{"formula": "Ca₅Te₃SSe", "sg": "Cm", "xc": "HSE", "avg. NN distance at the Ca site (6 neighbors) [angstrom]": 3.084}
{"formula": "AgCaO₂", "sg": "C2/m", "xc": "GGA-PBEsol", "avg. NN distance at the Ca site (6 neighbors) [angstrom]": 2.382}